Computed values

ZnRhNi₂ in I4/mmm was studied in r²SCAN, where its ⟨V_Bader⟩(Ni) equals 11.1 Å^3, its ⟨V_Bader⟩(Rh) equals 15.2 Å^3 and its ⟨V_Bader⟩(Zn) equals 10.5 Å^3.
Lu₂CBr₂ in R-3m was studied in r2SCAN+rVV10, where its ⟨V_Bader⟩(Lu) equals 13.5 Å^3, its ⟨V_Bader⟩(C) equals 19.1 Å^3 and its ⟨V_Bader⟩(Br) equals 31.8 Å^3.
Within r²SCAN, AlCoSm₃S₇ in P6₃ is found to have a ⟨V_Bader⟩(Sm) of 17.5 Å^3, a ⟨V_Bader⟩(Co) of 10.7 Å^3, a ⟨V_Bader⟩(Al) of 4.9 Å^3 and a ⟨V_Bader⟩(S) of 26.7 Å^3.
Within r2SCAN+rVV10, Al₂BiSe₄ in P4/nnc is found to have a ⟨V_Bader⟩(Bi) of 29.4 Å^3, a ⟨V_Bader⟩(Al) of 6.1 Å^3 and a ⟨V_Bader⟩(Se) of 36.2 Å^3.
TiCr₄La₄BaO₁₅ in C2/c was studied in r2SCAN+U, where its ⟨V_Bader⟩(Ba) equals 19.9 Å^3, its ⟨V_Bader⟩(La) equals 17.4 Å^3, its ⟨V_Bader⟩(Cr) equals 7.3 Å^3, its ⟨V_Bader⟩(Ti) equals 6.7 Å^3 and its ⟨V_Bader⟩(O) equals 11.5 Å^3.
InScAc₂O₆ in P2₁/c was studied in r²SCAN, where its ⟨V_Bader⟩(Sc) equals 8.1 Å^3, its ⟨V_Bader⟩(In) equals 11.2 Å^3, its ⟨V_Bader⟩(Ac) equals 21.0 Å^3 and its ⟨V_Bader⟩(O) equals 13.6 Å^3.
Within r²SCAN, ZnPd₃La₂Sb₄ in P-4m2 is found to have a ⟨V_Bader⟩(La) of 23.8 Å^3, a ⟨V_Bader⟩(Pd) of 21.6 Å^3, a ⟨V_Bader⟩(Zn) of 16.0 Å^3 and a ⟨V_Bader⟩(Sb) of 25.7 Å^3.
Within r2SCAN+U, TcNiBi₂O₆ in P2₁/c is found to have a ⟨V_Bader⟩(Bi) of 16.4 Å^3, a ⟨V_Bader⟩(Ni) of 8.9 Å^3, a ⟨V_Bader⟩(Tc) of 10.4 Å^3 and a ⟨V_Bader⟩(O) of 11.8 Å^3.
α-PtI₄ was studied in r2SCAN+rVV10, where its ⟨V_Bader⟩(Pt) equals 18.9 Å^3 and its ⟨V_Bader⟩(I) equals 38.9 Å^3.
Within r²SCAN, IrCoCrMo in Pmmm is found to have a ⟨V_Bader⟩(Mo) of 13.5 Å^3, a ⟨V_Bader⟩(Cr) of 9.9 Å^3, a ⟨V_Bader⟩(Co) of 11.3 Å^3 and a ⟨V_Bader⟩(Ir) of 18.2 Å^3.
Within r²SCAN, In₃AgCa in I4mm is found to have a ⟨V_Bader⟩(Ca) of 16.4 Å^3, a ⟨V_Bader⟩(Ag) of 27.0 Å^3 and a ⟨V_Bader⟩(In) of 27.9 Å^3.
V₂MnAg₂Se₆ in C2/m was studied in r²SCAN, where its ⟨V_Bader⟩(Ag) equals 26.9 Å^3, its ⟨V_Bader⟩(Mn) equals 10.6 Å^3, its ⟨V_Bader⟩(V) equals 10.5 Å^3 and its ⟨V_Bader⟩(Se) equals 28.4 Å^3.